cubic RhZn7 (Fm-3m) by r2SCAN => electronic DOS in a window of about ±0.4 eV centered on the Fermi energy 0.326 states/eV per atom
Ca2GaSi (Amm2), (010) surface, 8.8 Å film by r2SCAN => electronic DOS in a window of about ±0.2 eV centered on the Fermi energy 0.404 states/eV per atom
orthorhombic Co3Si4Zr2 (Cmce), (110) facet, 7.2 Å slab by r2SCAN => E_vac − EF 4.4 eV
tetragonal Si5Sn3 (I-42m), Sb at the Sn position (site 2 of 2), 1 of 15 replaced by optB88-vdW (remark: doubtful: it includes the strain energy of another functional's geometry) => energy of substitution 0.7 eV
monoclinic S7SeVW3 (Pm), neutral S-site vacancy (site 2 of 7), 24 atoms per supercell, pure elements as reference by vdW-DF-cx (remark: doubtful: it includes the strain energy of another functional's geometry) => E_f 3.9 eV
orthorhombic CoFe2 (Fmmm) by LDA => electronic DOS in a window of about ±0.2 eV centered on the Fermi energy 0.648 states/eV per atom, mean magnitude of the group velocity on the Fermi surface 4.071 10⁵ m/s, spin polarization around the Fermi energy -43.89 %, largest local spin magnetic moment μ_spin 2.564 Bohr magnetons
hexagonal GeSi2Ti6 (P-62m), (10-10) facet, 11.9 Å slab by HSE06 => calculated band gap 0.0 eV
orthorhombic Ca2O4Zr (Pbam), (010) facet, 9.8 Å slab by WC => calculated band gap 3.7 eV